Computed values

Calculations on InGaB2N4 (I-42m) with PET-OMAD-S (machine-learned potential) yield a second-order elastic constant C44 of 140.7 GPa, a Poisson's ratio (Voigt–Reuss–Hill average) of 0.260, an empirically estimated Vickers hardness of 20.03 GPa, a v_L (polycrystal) of 8.284 km/s, a polycrystalline shear wave velocity of 4.720 km/s and a Debye temperature derived from elastic moduli of 747.0 K.
With PET-OMat-S (machine-learned potential), we obtain for WMoTaC3 (P-6) a second-order elastic constant C44 of 185.7 GPa, a Poisson's ratio (Voigt–Reuss–Hill average) of 0.240, a v_L (polycrystal) of 6.904 km/s, a polycrystalline shear wave velocity of 4.039 km/s and a Debye temperature derived from elastic moduli of 602.9 K.
Calculations on chalcopyrite CuBSe₂ (I-42d) with PET-OMAD-S (machine-learned potential) yield a second-order elastic constant C44 of 62.51 GPa, a Poisson's ratio (Voigt–Reuss–Hill average) of 0.280, a v_L (polycrystal) of 5.271 km/s, a polycrystalline shear wave velocity of 2.914 km/s and a Debye temperature derived from elastic moduli of 379.4 K.
Calculations on IrPtSi (F-43m) with DFT-PBEsol yield a second-order elastic constant C44 of 68.03 GPa, a Poisson's ratio (Voigt–Reuss–Hill average) of 0.332, a v_L (polycrystal) of 5.031 km/s, a polycrystalline shear wave velocity of 2.521 km/s and a Debye temperature derived from elastic moduli of 342.6 K.
With PET-OMat-S (machine-learned potential), we obtain for W₃Si₄ (I4/mmm) a second-order elastic constant C44 of 189.7 GPa, a Poisson's ratio (Voigt–Reuss–Hill average) of 0.218, a v_L (polycrystal) of 6.163 km/s, a polycrystalline shear wave velocity of 3.700 km/s and a Debye temperature derived from elastic moduli of 505.5 K.
Calculations on ordered In₀.₈₇₅Al₀.₁₂₅Sb (R3m) with PET-MAD-S 1.6+D3(BJ) (machine-learned potential) yield a second-order elastic constant C44 of 18.96 GPa, a Poisson's ratio (Voigt–Reuss–Hill average) of 0.296, an empirically estimated Vickers hardness of 3.265 GPa, a v_L (polycrystal) of 3.666 km/s, a polycrystalline shear wave velocity of 1.972 km/s and a Debye temperature derived from elastic moduli of 203.0 K.
Calculations on FrLiCuPo2 (I-4m2) with PET-MAD-S 1.6 (machine-learned potential) (remark: doubtful: it relaxed to a cell whose proportions differ from the given one's by over 8%) yield a second-order elastic constant C44 of 18.70 GPa, a Poisson's ratio (Voigt–Reuss–Hill average) of 0.248, a v_L (polycrystal) of 2.422 km/s, a polycrystalline shear wave velocity of 1.402 km/s and a Debye temperature derived from elastic moduli of 144.7 K.
Calculations on Cd₃Zn₃S₄Se₂ (P3m1) with Stillinger-Weber (force field) yield a second-order elastic constant C44 of 32.18 GPa, a Poisson's ratio (Voigt–Reuss–Hill average) of 0.276, a v_L (polycrystal) of 4.928 km/s, a polycrystalline shear wave velocity of 2.743 km/s and a Debye temperature derived from elastic moduli of 318.7 K.